Relaxed structures from a DFT study of the aqueous oxidation of the Si-Sb bond of SiH2(OH)-SbH2 (a cluster model of antimony-doped silicon) by H2O2 with F⁻; 3 further explicit waters, its parts already together, multistep oxidation

They can include metastable forms and fragments. Learned potentials proposed many of the starting structures.

The reactants' complex (1 F, 13 H, 6 O, 1 Sb and 1 Si atoms, charge -1, singlet), relaxed in B3LYP-D4 in a continuum of water:
22
pbc="F F F"
O -1.408 0.271 -0.106
Si -1.201 1.891 0.21
Sb 1.16 2.35 1.207
O -0.698 -2.51 1.684
O -1.408 -1.327 2.106
F 0.419 -0.881 -1.44
O 1.6 1.135 -2.662
O -1.109 -3.08 -1.103
O 1.622 -1.505 0.812
H -0.702 -0.179 -0.67
H -2.233 2.234 1.221
H -1.455 2.689 -1.02
H 1.74 3.018 -0.267
H 0.635 3.898 1.743
H 0.218 -2.161 1.47
H -1.474 -0.786 1.273
H 1.714 1.799 -1.965
H 1.165 0.371 -2.205
H -0.543 -2.315 -1.356
H -1.128 -3.009 -0.128
H 1.845 -0.674 1.259
H 1.242 -1.23 -0.065

The products' complex (1 F, 13 H, 6 O, 1 Sb and 1 Si atoms, charge -1, singlet), relaxed in B3LYP-D4 in a continuum of water:
22
pbc="F F F"
O -2.069 -1.545 0.172
Si -1.576 -1.225 -1.359
Sb 1.649 -2.09 -0.864
O 0.037 -0.965 -1.48
O 2.504 1.253 0.935
F -1.554 0.259 1.87
O 0.873 -0.41 2.5
O -1.37 2.423 0.462
O 0.733 1.704 -1.193
H -1.895 -0.832 0.868
H -2.218 0.008 -1.879
H -1.979 -2.406 -2.16
H 2.698 -1.152 -1.851
H 1.436 -3.237 -2.136
H 0.51 0.762 -1.37
H 1.945 0.676 1.504
H -0.067 -0.164 2.268
H 1.012 -1.275 2.084
H -1.133 3.143 1.065
H -1.45 1.611 1.041
H 1.931 1.442 0.157
H -0.016 2.022 -0.635

An intermediate (1 F, 13 H, 6 O, 1 Sb and 1 Si atoms, charge -1, singlet), relaxed in B3LYP-D4 in a continuum of water:
22
pbc="F F F"
O -0.008 -1.73 0.729
Si -1.49 -1.227 0.076
Sb -2.4 -3.834 -0.37
O -0.677 1.041 1.48
O -0.909 0.518 0.15
F -1.353 2.391 -1.246
O 2.43 -0.726 -0.001
O 1.864 1.763 1.048
O 1.185 3.438 -1.079
H 0.049 -2.689 0.861
H -2.609 -0.972 1.02
H -1.662 -0.943 -1.376
H -1.756 -4.546 1.067
H -1.027 -4.355 -1.278
H 0.285 1.313 1.41
H -1.198 1.551 -0.643
H 1.546 -1.111 0.217
H 2.471 -0.726 -0.969
H 1.703 2.383 0.298
H 2.163 0.921 0.627
H 0.249 3.163 -1.188
H 1.144 4.375 -0.832

An intermediate (1 F, 13 H, 6 O, 1 Sb and 1 Si atoms, charge -1, singlet), relaxed in B3LYP-D4 in a continuum of water:
22
pbc="F F F"
O -1.868 -0.182 -2.302
Si -1.455 -1.557 -1.533
Sb -0.856 0.02 2.195
O 0.55 -2.259 -0.035
O 0.175 -1.341 -1.094
F 0.729 2.814 -0.96
O -1.867 1.968 -0.728
O 2.733 0.11 1.576
O 1.929 0.753 -0.927
H -1.897 0.656 -1.748
H -1.56 -2.673 -2.492
H -2.214 -1.807 -0.292
H -1.732 -1.105 3.171
H -0.177 0.754 3.605
H 0.381 -1.697 0.783
H 1.276 0.027 -1.072
H -1.869 1.585 0.175
H -0.964 2.345 -0.818
H 1.848 -0.193 1.883
H 3.276 -0.695 1.566
H 1.264 1.91 -0.931
H 2.298 0.566 -0.021
